Calculated properties

Q: What does r2SCAN ΔSCF on r2SCAN+rVV10 geometries give for a surface Ti atom (bonded to 2 F and 4 O, and to N of the adsorbate; 1.3 Å below the adsorbate-free surface's top heavy atom) beside intact adsorbed pyridine on fluorinated anatase TiO2(101), with 5.2 terminal F and 5.2 bridging F per nm² (coverage 0.86 per nm²) (remark: its lab check passed, but had no case like this; less sure for a transition metal in a compound)?
A: The Ti 2p3/2 CLS in the initial-state approximation, relative to the substrate peak is 0.35 eV.

Q: What does r2SCAN ΔSCF on r2SCAN+rVV10 geometries give for a Ti atom (in C4H12O4Ti; bonded to 4 O, and to Cl of the surface) of reacted Ti(OMe)4 (turned into C4H12ClO4Ti (with Cl from the slab, on Si)) on Cl–Si(100)(2×1) with one Si–Cl bond per dimer atom (coverage 0.85 per nm²) (remark: not checked against measurements; other products may be lower; less sure for a transition metal in a compound)?
A: The initial-state part of the Ti 2p3/2 shift (relative to Ti bonded to 4 O in gaseous Ti(OMe)4) is 1.72 eV.

Task: estimate the r2SCAN ΔSCF on r2SCAN+rVV10 geometries result for a Ti atom (bonded to 4 Cl, and to O and F of the surface) of intact adsorbed TiCl4 on amorphous HfO2 with 6.7 F per nm² (coverage 0.84 per nm²) (remark: not checked against measurements; one small patch, and a learned potential made the glass; the surface is metastable, as it has a lower form; a bond of the surface opens; less sure for a transition metal in a compound).
Answer: Ti 2p3/2 binding-energy shift excluding final-state relaxation, relative to Ti coordinated to 4 Cl in gaseous TiCl4 0.16 eV